Crystal  Symmetry  Case  Functional  Remark  Result
rock-salt magnesium oxide  -  B-on-Mg substitution (BMg), charge 0, spin 1/2, about C3v symmetry, nucleus: O with 1 B at 1.53 Å and 5 Mg at 2.09 to 2.38 Å, 1.53 Å from the atom with the most spin, mean of 3 alike  r²SCAN on HSE06 geometries  -  electric quadrupole interaction constant eQV_zz/h of O-17 -4.28 MHz; local spin population from Voronoi analysis 0.042 electrons
low-density amorphous InGaZnO₄ (4.75 g/cm³)  -  O atom (neighbours Ga at 1.90 Å (which has 4 O), In at 2.08 Å (5 O), In at 2.09 Å (4 O); 3.0 Å from the defect) at an O vacancy (charge +1; the missing O was bonded to 1 In and 2 Ga; nearest metals In at 1.7 Å, Ga at 1.8 Å, Ga at 2.3 Å, Ga at 3.2 Å and Ga at 3.6 Å)  LAK on r²SCAN geometries  a learned potential made the glass; this form is never the stable one in HSE06  local s spin magnetization inside the PAW sphere 0.010 electrons; α minus β p-electron population in the atom's PAW sphere 0.051 electrons
the reactant complex of the gas-phase ligand exchange IrCp(CO)2 + Al(CH3)3 → Ir(CH3)(CO)2 + Al(CH3)2Cp  -  singlet  ωB97M-V//ωB97X-D3(BJ)  not checked against measurements  ΔH(298 K) relative to separated reactants -66.4 kJ mol⁻¹
aqueous cleavage of the Sn-O bond of Sn(OH)3-OGa(OH)2(H2O) (a cluster model of an oxide of In, Ga, Zn or Sn, such as IGZO or ITO) by H3PO4  -  microsolvated by 3 extra waters, 1 mol/L etchant, metal binds the entering ligand first  ωB97M-V/C-PCM//B3LYP-D4  this method missed its lab check; includes the metal's uptake of water; the metal may hold too few waters; forms with a further bridge, which can be much lower, were left out  ΔG of the reactant complex vs. separated reactants (25 °C) -17.1 kJ mol⁻¹; relative Gibbs energy of TS1 (Sn-O formation, 25 °C, separated reactants taken as zero) -31.0 kJ mol⁻¹; ΔG for forming the first intermediate, with the bond unbroken and a new non-water ligand on the metal, from the separate reactants at 25 °C -63.2 kJ mol⁻¹; relative Gibbs energy of TS2 (2 H transfers, 25 °C, separated reactants = 0) -57.3 kJ mol⁻¹; G_rel of intermediate 2 after coordination of a new non-water ligand to the metal and before bond cleavage (25 °C, reference: separated reactants) -106.9 kJ mol⁻¹; Gibbs energy ΔG of transition state 3 (tin–oxygen bond formation) at 25 °C with respect to the reactants at infinite separation -87.9 kJ mol⁻¹
CsRu₂As₂  I4/mmm, No. 139  relaxed using the r2SCAN functional  PBEsol + Boltzmann transport with a constant mean free path  not checked against measurements  transverse orbital magnetoresistance Δρ/ρ at Bλ = 100 T nm (averaged over three axes) 0.98 %; transverse orbital magnetoresistance Δρ/ρ at Bλ = 1000 T nm (averaged over three axes) 23 %; orbital contribution to the longitudinal magnetoresistance at Bλ = 100 T nm, averaged over x, y and z 0.24 %; orbital contribution to the longitudinal magnetoresistance at Bλ = 1000 T nm, averaged over x, y and z 2.2 %
HfF₄ surface with (100) orientation  -  ligand transfer F* + B(CH3)3 → CH3* + BF(CH3)2, which hands CH3 to a top Hf atom (originally bonded to 6 F), simulation cell with a 1.52 nm² cross-section parallel to the surface  r²SCAN+rVV10  -  equilibrium length of the newly formed C-Hf bond in the optimized product structure 2.16 angstrom
isolated neutral Y–Tl atom pair  -  most stable electronic state found within the spin-unrestricted approach  scalar-relativistic Hartree-Fock  unlike r2SCAN's  net number of unpaired spins at a separation of 0.35 Å 2; net number of unpaired spins at a separation of 0.4 Å 6; net number of unpaired spins at a separation of 1.1 Å 2; net number of unpaired spins at a separation of 1.2 Å 4; net number of unpaired spins at a separation of 1.3 Å 4; net number of unpaired spins at a separation of 1.4 Å 4
gas-phase dissociative ionization e⁻ + GeMe3(vinyl) → GeMe3⁺ + C2H3 + 2 e⁻  -  -  ωB97M-V//ωB97X-D3(BJ)  not checked against measurements  thermodynamic energy threshold E_thr at 0 K 10.01 eV
Ce-substituted Pbca ZrO₂ (antipolar orthorhombic), Ce/(all cations) = 6.25%  -  εxx = εyy = +3% referred to the polar phase's (111) plane, this phase's own lowest-energy orientation, one SQS realization, Zr₃₀Ce₂O₆₄  LDA  not checked against measurements  minimum pseudocubic lattice parameter 5.095 angstrom; intermediate pseudo-cubic cell parameter 5.109 angstrom; largest of the three pseudocubic cell lengths 5.283 angstrom
gaseous GaMeI2  -  name: diiodo(methyl)gallium  ωB97X-D3(BJ)  -  vibrational zero-point energy 1.026 eV; ω_min (harmonic) 36 1/cm; highest harmonic vibrational frequency 3179 1/cm
atomic H adsorbate on Si-terminated t-MoSi₂(112) with 16.9 preadsorbed Si/nm²  -  1.24 nm² of surface per periodic cell  optB88-vdW//rev-vdW-DF2  the same calculation in rev-vdW-DF2 missed its lab check on clean surfaces; the surface itself rearranges; the layer rearranges into a lower form than its reference; the layer has a lower arrangement that the search missed  E_f [reference species: H₂(g)] -0.73 eV; adsorption energy penalty vs. the clean surface (positive = weaker binding) -0.20 eV
reaction Mo((CH3)3CN)2(N(CH3)2)2(g) + 4 O3(g) → Mo(s) + 12 CO(g) + 15 H2(g) + 2 N2(g)  -  -  RPBE//rev-vdW-DF2  this method missed its lab check, putting depositions too far uphill  ΔE_rxn (electronic) -11.40 eV; Gibbs free energy of reaction at 200 °C and 1 bar partial pressure of each gas -30.79 eV; Gibbs free energy of reaction at 300 °C and 1 bar partial pressure of each gas -34.08 eV; Gibbs free energy of reaction at 400 °C and 1 bar partial pressure of each gas -37.39 eV
(NH₂ + H)/Si(100)-(2×1) (one pair per dimer, all NH₂ on one side of the row)  -  Cl atom (bonded to Si; Cl-Si 2.18 Å) of intact adsorbed SiH2Cl2, surface coverage 0.85 nm⁻²  PBEsol ΔSCF on r²SCAN+rVV10 geometries  not checked against measurements; at best metastable, as a reacted form is lower  Cl 2p3/2 core-electron binding energy shift (ΔCEBE) relative to Cl bound to Si in an isolated SiH₂Cl₂ molecule -3.72 eV
Zn(C₂H₅)₂* on Ir(111)  -  -  detailed balance with unit sticking on r²SCAN+rVV10//rev-vdW-DF2  the same calculation in rev-vdW-DF2 missed its lab check on binding energies; some starts fell apart, so it may be short-lived  log₁₀ of the desorption rate coefficient in s⁻¹ at 200 °C -8.1; log₁₀ of the desorption rate coefficient in s⁻¹ at 300 °C -3.5; log₁₀ of the desorption rate coefficient in s⁻¹ at 400 °C -0.3
gas-phase reaction Ag(iPr-fmd) → Ag + iPr-fmd  -  iPr-fmd: N,N'-diisopropylformamidinato  PBE0-D3(BJ)  -  Ag-L bond length in the reactant (L = leaving ligand, bound through N) 2.267 angstrom; total Wiberg-Mayer bond order to the leaving ligand 0.63; atoms-in-molecules (AIM) charge on the leaving ligand in the reactant -0.56 e; bond snapping energy (electronic, unrelaxed fragments) 200 kJ mol⁻¹
c-boron nitride  -  Fe-on-B substitution (FeB), most favourable atomic arrangement for each defect charge  HSE06  not checked against measurements  variation in defect formation energy with Fermi level at the top of the valence band, charge state +1, isotropic volume change of -1.5% 289 meV; variation in defect formation energy with Fermi level at the top of the valence band, charge state +1, isotropic volume change of +1.5% -280 meV; formation energy at -2% (001) biaxial strain relative to the unstrained crystal, charge state +1, Fermi level at the valence band maximum 705 meV; formation energy at +2% (001) biaxial strain relative to the unstrained crystal, charge state +1, Fermi level at the valence band maximum -399 meV; strain-induced shift in formation energy for charge state q = +1 with EF at the valence band maximum, uniaxial stress along [110], ε = -1% 202 meV; strain-induced shift in formation energy for charge state q = +1 with EF at the valence band maximum, uniaxial stress along [110], ε = +1% -102 meV
Rh(111) surface reaction between an adsorbed hfac ligand and HCOOH* that produces H(hfac)* and HCOO*  -  Hhfac: hexafluoroacetylacetone (enol), hfac: hexafluoroacetylacetonate  RPBE//rev-vdW-DF2  not checked against measurements  reaction energy for separately adsorbed reactants and products -0.41 eV
missing oxygen atom in amorphous In-Ga oxide with an In-to-Ga atomic ratio of 2:1  -  -  HSE06 (relaxed in HSE06)  a learned potential made the glass; probably too shallow; leaves out levels buried in the valence band; some of its traps are shallow in r2SCAN, and may ionise in a larger cell  standard deviation over sites of the occupied Kohn-Sham defect level, charge 0 0.32 eV
SiC  F-43m  Bi on Si's site at the extrinsic stacking fault on (111), charge +1  r²SCAN  not checked against measurements  dopant segregation energy at the site closest to the fault plane, taken from the side of the polar fault with the lower dopant energy, negative values meaning segregation is favored 0.205 eV; minimum segregation energy over sites near the planar fault, for the side of the polar fault on which the defect has the lower energy, negative if bound to the fault 0.055 eV
As dangling bond (backed by one Al, one Ga and one In) with added H near the interface of Al2O3 on As-terminated In0.5Ga0.5As(001)  -  0.8 Å from interface 2 on the In₀.₅Ga₀.₅As side, bottom As-terminated In₀.₅Ga₀.₅As(001) surface in contact with Al₂O₃  HSE06  one site in one model; the defect moves or rebonds away from this site; a lower structure may be missing; not checked against measurements  binding energy relative to an isolated H atom (positive if bound) with the Fermi level at the valence band maximum of In₀.₅Ga₀.₅As 2.06 eV; binding energy relative to an isolated H atom with the Fermi level at midgap of In₀.₅Ga₀.₅As (positive = bound) 2.32 eV
gaseous HfOF  -  name: fluorooxohafnium  binary-encounter-Bethe (BEB) theory on Hartree-Fock orbitals with an ωB97M-V threshold  not checked against measurements; Hartree-Fock's electronic state may differ from DFT's  8 eV total electron ionisation (EI) cross-section 0.0223 Å²; 10 eV total electron ionisation (EI) cross-section 0.395 Å²; 12 eV total electron ionisation (EI) cross-section 0.722 Å²; 15 eV total electron ionisation (EI) cross-section 1.50 Å²; 20 eV total electron ionisation (EI) cross-section 2.80 Å²; 30 eV total electron ionisation (EI) cross-section 4.62 Å²
gallium arsenide (GaAs)  F-43m, No. 216  recoil event initiated on the arsenic sublattice, PKA bonded to 4 Ga, 144-atom supercell, T = 0 K, recoil about 3° off [110] and 33° from the direction to a bonded neighbor, impact parameter 0.2 Å with the As atom 4.0 Å ahead  r²SCAN molecular dynamics  -  maximum displacement of the primary knock-on atom after a recoil of 20.6 eV 4.89 angstrom; maximum displacement of the primary knock-on atom after a recoil of 24.8 eV 5.38 angstrom; maximum displacement of the primary knock-on atom after a recoil of 27.1 eV 5.46 angstrom; maximum displacement of the primary knock-on atom after a recoil of 29.7 eV 5.81 angstrom
amorphous In-Ga oxide (In:Ga = 1:2)  -  In atom (bonded to 6 O; 2.50 Å from the defect) at interstitial H (charge +1; as a hydroxyl; nearest metals Ga at 2.4 Å, In at 2.5 Å, Ga at 2.6 Å, In at 2.7 Å and Ga at 2.8 Å)  LAK on r²SCAN geometries  such values missed their lab check, which had only other elements; a learned potential made the glass  ¹¹⁵In quadrupolar coupling constant C_Q 125 MHz
molecular O₂ at an interstitial site in a-In-Zn-O (In:Zn atomic ratio 2:1)  -  at a site beside a void where it rests at charge 0 as a triplet O2 molecule, with O bonded to Zn at 2.20 Å, and O bonded to Zn at 2.22 Å  HSE06 (relaxed in HSE06)  a learned potential made the glass; not checked against measurements, and a related check on crystals missed; one site in one model; includes a lasting rearrangement of the glass  (-1/0) defect level below the bottom of the conduction band 0.87 eV; (-2/-1) defect level below the bottom of the conduction band 0.65 eV